Formula & System & Method & Remark & Result \\
\hline
TiN(111), with a full layer of F in the places of the next N & surface Ti atom (bonded to 6 N; 3.6 Å below the surface's top heavy atom; one of 12 alike) & r2SCAN ΔSCF on r2SCAN+rVV10 geometries & its lab check passed, but had no case like this; an idealized termination & XPS chemical shift of Ti 2p3/2 from the substrate component -0.05 eV; Ti 2p3/2 core-level shift excluding final-state screening, relative to the same line of the substrate -0.17 eV; final-state contribution to the Ti 2p3/2 core-level shift relative to the substrate peak 0.12 eV \\
clean C54-TiSi$_2$(001) & surface Ti atom (bonded to 8 Si, and to N of the adsorbate; 0.1 Å below the adsorbate-free surface's top heavy atom) beside adsorbed atomic N, coverage 0.64 per nm² & PBEsol ΔSCF on r2SCAN+rVV10 geometries & its lab check passed, but had no case like this; the thin slab distorts; the surface is metastable, as it has a lower form & XPS chemical shift of Ti 2p3/2 from the substrate component 0.50 eV \\
clean RuAl(110) & Ti atom (bonded to 4 Cl, and to Ru of the surface) of intact adsorbed TiCl4, coverage 1.00 per nm² & r2SCAN ΔSCF on r2SCAN+rVV10 geometries & not checked against measurements; partly dissociated, with a bond stretched by over 18%; at best metastable, as a reacted form is lower; less sure for a transition metal in a compound & E$_B$(Ti 2p3/2) + Φ(adsorbate-free surface) − E$_B$(Ti 2p3/2 of Ti bonded to 4 Cl in gas-phase TiCl$_4$) -5.49 eV; initial-state Ti 2p3/2 binding energy shift (vs. Ti bound to 4 Cl in gaseous TiCl$_4$, work function of the adsorbate-free surface added) -2.00 eV; final-state (FS) term of the Ti 2p3/2 CLS (ref. Ti bound to 4 Cl in TiCl$_4$ gas, adsorbate-free surface WF added) -3.49 eV \\
bare CoSi2(111), ending in a Si-Co-Si trilayer & Ti atom (in Cl3Ti; bonded to 3 Cl, and to 4 Si and 3 Co of the surface) of reacted TiCl4 (split into Cl3Ti (on Co and Si) and Cl (on Co and Si)), coverage 0.91 per nm² & r2SCAN ΔSCF on r2SCAN+rVV10 geometries & not checked against measurements; other products may be lower; less sure for a transition metal in a compound & E$_B$(Ti 2p3/2) + Φ(adsorbate-free surface) − E$_B$(Ti 2p3/2 of Ti bonded to 4 Cl in gas-phase TiCl$_4$) -4.88 eV; initial-state Ti 2p3/2 binding energy shift (vs. Ti bound to 4 Cl in gaseous TiCl$_4$, work function of the adsorbate-free surface added) -1.13 eV; final-state (FS) term of the Ti 2p3/2 CLS (ref. Ti bound to 4 Cl in TiCl$_4$ gas, adsorbate-free surface WF added) -3.75 eV \\
Mo(110) surface with a 1/2 ML (2×1) oxygen overlayer in threefold sites & Ti atom (bonded to 4 Cl, and to 2 O of the surface) of intact adsorbed TiCl4, coverage 0.89 per nm² & PBEsol ΔSCF on r2SCAN+rVV10 geometries & not checked against measurements; partly dissociated, with a bond stretched by over 18%; at best metastable, as a reacted form is lower; less sure for a transition metal in a compound & E$_B$(Ti 2p3/2) + Φ(adsorbate-free surface) − E$_B$(Ti 2p3/2 of Ti bonded to 4 Cl in gas-phase TiCl$_4$) -3.73 eV \\
hydroxylated (001) face of anatase-phase TiO$_2$ bearing 4.7 terminal OH groups per square nanometer & Ti atom (in C6H18N3Ti; bonded to 3 N, and to O of the surface) of the adsorbed product of the step O-H* + Ti(NMe2)4 → O-Ti(NMe2)3* + HNMe2, coverage 0.78 per nm² & PBEsol ΔSCF on r2SCAN+rVV10 geometries & its lab check passed, but had no case like this; the real surface's full reconstruction is left out; the product may have lower forms; less sure for a transition metal in a compound & XPS chemical shift of Ti 2p3/2 from the substrate component -2.31 eV \\